(11-20)-oriented Fe5Si surface (space group P-3m1), 5.9 Å film / DFT-r2SCAN / mean density of states in a window of roughly ±0.2 eV centred on E_F 0.623 states/eV per atom / spin polarization around the Fermi energy -48.71 % / largest local magnetic moment (spin contribution) 2.800 μB
(110)-oriented InCuRhZr surface (space group F-43m), 9.1 Å film / DFT-PBEsol / mean density of states in a window of roughly ±0.2 eV centred on E_F 0.708 states/eV per atom
(110)-oriented Nb2TiCN2 surface (space group I4/mmm), 8.7 Å film / HISS / mean density of states in a window of roughly ±0.2 eV centred on E_F 0.302 states/eV per atom
RuIr5 (space group Cmmm), (100) surface, 3.8 Å film / DFT-HSE06 / mean density of states in a window of roughly ±0.2 eV centred on E_F 1.393 states/eV per atom
NiPt3, slab cut parallel to the (100) plane, about 8 Å thick, with W for the outermost Ni / DFT-PBEsol / mean density of states in a window of roughly ±0.2 eV centred on E_F 1.115 states/eV per atom
Ca3CuIn3Si2 (space group P-62m), (10-10) surface, 18.7 Å film / DFT-HSE06 / mean density of states in a window of roughly ±0.2 eV centred on E_F 0.243 states/eV per atom
(10-10)-oriented Sn3NiRh2La3 surface (space group P-62m), 6.5 Å film / DFT (LDA) / mean density of states in a window of roughly ±0.2 eV centred on E_F 0.658 states/eV per atom
(0001)-oriented Al2Ga2Co3 surface (space group R-3m), 19.2 Å film / HISS / mean density of states in a window of roughly ±0.2 eV centred on E_F 0.534 states/eV per atom
Ga3PtRu2 (space group P4/mmm) / r2SCAN+rVV10+SOC / mean density of states in a window of roughly ±0.2 eV centred on E_F 0.388 states/eV per atom
V2MnRu3 (space group P4/mmm) / DFT-r2SCAN (remark: not the ground state) / mean density of states in a window of roughly ±0.2 eV centred on E_F 0.593 states/eV per atom / spin polarization around the Fermi energy 21.65 % / largest local magnetic moment (spin contribution) 3.973 μB
(110)-oriented Ni5V surface (space group C2/m), 12.5 Å film / HISS / mean density of states in a window of roughly ±0.2 eV centred on E_F 0.489 states/eV per atom
(101)-oriented Hf2CN surface (space group I4_1/amd), 8.1 Å film / DFT-PBEsol / mean density of states in a window of roughly ±0.2 eV centred on E_F 0.184 states/eV per atom
TiCoPtGa (space group I-4m2) / SCAN+rVV10 / mean density of states in a window of roughly ±0.2 eV centred on E_F 0.228 states/eV per atom / mean carrier speed at the Fermi energy 3.025 10⁵ m/s
(001)-oriented InPt3Rh surface (space group Cmcm), 7.9 Å film / OFR2 / mean density of states in a window of roughly ±0.2 eV centred on E_F 1.108 states/eV per atom
(111)-oriented Pt3Rh surface (space group Pm-3m), 6.7 Å film / v2-sregTM / mean density of states in a window of roughly ±0.2 eV centred on E_F 2.187 states/eV per atom
(110)-oriented MnTaTi2 surface (space group P4/mmm), 12.6 Å film / DFT-r2SCAN / mean density of states in a window of roughly ±0.2 eV centred on E_F 0.906 states/eV per atom